Computed values

We ran PBEsol on Ge15 Si1 (P3m1, no. 156) and found that its formation energy from the elements is 0.01 eV atom⁻¹.
We ran LDA on WMoN2 (Pmm2) (+0.75% uniaxial strain along [100]) and found that its calculated E_gap is 0.00 eV.
We ran PBE on Al2 In2 N1 Sb3 (R3m, no. 160) and found that its mean atomic volume is 28.1 Å³ per atom.
When Hg2 La1 (P6/mmm, no. 191) is calculated with PBEsol, the calculated E_gap is 0.00 eV.
We ran PBEsol on stannite-type CFTSe (remark: not the ground state) and found that its mass density is 5.766 g/cm³, its avg. NN distance rNN is 2.401 Å, its cell parameter a is 5.668 Å, its unit cell dimension c is 11.07 Å and its average Fe-site bond length (4 nearest neighbors) is 2.361 Å. In the lab, it shows a density of 5.6 g/cm³ (tetragonal) and a = 5.694 Å (tetragonal).
When Sc2Ge2Te5 (P-3m1) is calculated with LDA, the hole effective mass (harmonic mean over directions) is 0.798 m_0.
We ran LDA on 2H-tin disulfide and found that its compression modulus is 42 GPa. Measurements on it find a bulk modulus of 29 GPa (berndtite, single crystal, linear P-V fit to 5 GPa, static compression).
When Al2 La1 Lu1 O6 (Pmma, no. 51) is calculated with PBE+D3(BJ) (remark: doubtful), the hole effective mass (harmonic mean over directions) is 1.479 m_0.